Simulation summary

crystal; space group; system; theory; remark; result
PdLaAs; P-6m2; -; sX-LDA; -; "D(E) averaged from about 0.2 eV below to about 0.2 eV above EF 0.242 states/eV per atom; average electron speed at the Fermi level 3.719 10⁵ m/s"
C15 uranium dialuminide; -; ε = +3% along [001], all other strain components zero; HISS; -; "D(E) averaged from about 0.2 eV below to about 0.2 eV above EF 0.276 states/eV per atom; spin polarization near the Fermi level -33.94 %; largest local magnetic moment (spin contribution) 2.530 μ_B"
rock-salt indium phosphide; -; +2.4% uniaxial strain parallel to [110]; hybrid DFT (HSE06); -; "D(E) averaged from about 0.2 eV below to about 0.2 eV above EF 0.415 states/eV per atom; average electron speed at the Fermi level 8.173 10⁵ m/s; axial stress under uniaxial loading (tensile positive) 1.833 GPa"
AlIr3; I4/mcm; biaxially strained by +2% in the (001) plane, cell otherwise fixed; DFT (PBEsol); -; "D(E) averaged from about 0.2 eV below to about 0.2 eV above EF 0.847 states/eV per atom; elastic strain energy 22.18 meV atom⁻¹; mean biaxial stress (tension positive) 12.10 GPa"
Rh3V; P63/mmc; same cell size and shape as VCu3; DFT (r2SCAN); -; D(E) averaged from about 0.2 eV below to about 0.2 eV above EF 0.517 states/eV per atom
Fe3CoTa4; P4/mmm; -; DFT (r2SCAN); -; "D(E) averaged from about 0.2 eV below to about 0.2 eV above EF 0.667 states/eV per atom; spin polarization near the Fermi level 66.45 %; GH 76.14 GPa; VRH Young's modulus 204.4 GPa; elastic modulus C11 317.9 GPa; elastic modulus C12 168.5 GPa"
Zn2WTi5; I4/mmm; -; DFT (r2SCAN); -; D(E) averaged from about 0.2 eV below to about 0.2 eV above EF 1.274 states/eV per atom
AlFeGe; I4mm; -; r2SCAN+SOC; -; "D(E) averaged from about 0.2 eV below to about 0.2 eV above EF 0.186 states/eV per atom; largest local magnetic moment (spin contribution) 1.298 μ_B; maximum absolute local orbital moment 0.022 μ_B; total-energy difference E − E_P4/nmm 32.59 meV atom⁻¹"
SnCd3S3Te; Amm2; -; SCAN+rVV10; -; D(E) averaged from about 0.2 eV below to about 0.2 eV above EF 0.112 states/eV per atom
Ni3Hf3Ge2Si; P-62m; -; DFT (r2SCAN); -; D(E) averaged from about 0.2 eV below to about 0.2 eV above EF 0.458 states/eV per atom
Cu3Ni4Co; P2/m; -1% (001) biaxial strain; hybrid DFT (HSE06); -; "D(E) averaged from about 0.2 eV below to about 0.2 eV above EF 0.265 states/eV per atom; spin polarization near the Fermi level -17.49 %; largest local magnetic moment (spin contribution) 2.193 μ_B"
Mn2NbTi; P4/mmm; -; DFT (PBEsol); -; "D(E) averaged from about 0.2 eV below to about 0.2 eV above EF 0.763 states/eV per atom; spin polarization near the Fermi level -8.87 %; largest local magnetic moment (spin contribution) 0.280 μ_B"
Co5Mn4; I4/mmm; +2.4% uniaxial strain parallel to [100]; hybrid DFT (HSE06); -; "D(E) averaged from about 0.2 eV below to about 0.2 eV above EF 0.227 states/eV per atom; spin polarization near the Fermi level -8.11 %; largest local magnetic moment (spin contribution) 3.795 μ_B"
Sn2NiZr6; P-62m; -; DFT (PBEsol); -; D(E) averaged from about 0.2 eV below to about 0.2 eV above EF 1.037 states/eV per atom
SnPt6Ta; P4/mmm; -4.5% (001) biaxial strain; DFT-LDA; -; D(E) averaged from about 0.2 eV below to about 0.2 eV above EF 0.647 states/eV per atom
Al2Ni3PdHf2; P3m1; -1.5% uniaxial strain parallel to [11-20]; DFT (PBEsol); -; "D(E) averaged from about 0.2 eV below to about 0.2 eV above EF 0.591 states/eV per atom; elastic strain energy 1.982 meV atom⁻¹; axial stress under uniaxial loading (tensile positive) -2.754 GPa"
anti-CdI2-type dititanium oxide; -; -3% uniaxial strain parallel to [1-100]; hybrid DFT (HSE06); -; "D(E) averaged from about 0.2 eV below to about 0.2 eV above EF 0.233 states/eV per atom; average electron speed at the Fermi level 5.777 10⁵ m/s"
GeSiC2; R3m; at 1.5 GPa; r2SCAN+rVV10; -; D(E) averaged from about 0.2 eV below to about 0.2 eV above EF 0.163 states/eV per atom
SnNi6Mn; P4/mmm; -; DFT (r2SCAN); -; "D(E) averaged from about 0.2 eV below to about 0.2 eV above EF 0.606 states/eV per atom; spin polarization near the Fermi level -34.56 %; largest local magnetic moment (spin contribution) 3.645 μ_B"
Mn2FeCo; Amm2; +1% biaxial strain in the (001) plane; BEEF-vdW; -; D(E) averaged from about 0.2 eV below to about 0.2 eV above EF 1.355 states/eV per atom
TaVSi; I4/mmm; same cell size and shape as ZrTaSi; DFT (PBEsol); -; D(E) averaged from about 0.2 eV below to about 0.2 eV above EF 1.074 states/eV per atom
Ni2BaGe; P63/mmc; -; DFT-LDA; -; D(E) averaged from about 0.2 eV below to about 0.2 eV above EF 0.817 states/eV per atom
GaInAsSb; P3m1; -; r2SCAN+SOC; -; D(E) averaged from about 0.2 eV below to about 0.2 eV above EF 0.070 states/eV per atom
Ru3V; I4/mmm; -; WC; -; "D(E) averaged from about 0.2 eV below to about 0.2 eV above EF 1.120 states/eV per atom; average electron speed at the Fermi level 4.222 10⁵ m/s"
NiPt2Ta; I4/mmm; -; HISS+SOC; -; "D(E) averaged from about 0.2 eV below to about 0.2 eV above EF 0.288 states/eV per atom; average electron speed at the Fermi level 7.173 10⁵ m/s; total-energy difference E − E_Pmmn -6.26 meV atom⁻¹"
K2TaBr6; Fm-3m; +0.75% biaxial strain in the (001) plane; DFT (PBEsol); -; "D(E) averaged from about 0.2 eV below to about 0.2 eV above EF 0.881 states/eV per atom; elastic strain energy 0.210 meV atom⁻¹; mean biaxial stress (tension positive) 0.148 GPa"
Sn2Ni2SrBa; Cm; +0.75% (001) biaxial strain; DFT (r2SCAN); -; "D(E) averaged from about 0.2 eV below to about 0.2 eV above EF 0.576 states/eV per atom; elastic strain energy 0.620 meV atom⁻¹; mean biaxial stress (tension positive) 0.517 GPa"
GaRuMg2; P63/mmc; -; LAK; -; D(E) averaged from about 0.2 eV below to about 0.2 eV above EF 0.498 states/eV per atom
GaPtTi4; I422; -; DFT-LDA; -; D(E) averaged from about 0.2 eV below to about 0.2 eV above EF 1.366 states/eV per atom
FeV2; P-3m1; -; SOGGA11; -; "D(E) averaged from about 0.2 eV below to about 0.2 eV above EF 1.235 states/eV per atom; average electron speed at the Fermi level 2.545 10⁵ m/s"
KP6; Pm-3m; -; DFT-LDA; doubtful; D(E) averaged from about 0.2 eV below to about 0.2 eV above EF 0.381 states/eV per atom
ZnPd2Ag; Fm-3m; same cell size and shape as MgPd2Zn; hybrid DFT (HSE06); -; D(E) averaged from about 0.2 eV below to about 0.2 eV above EF 0.132 states/eV per atom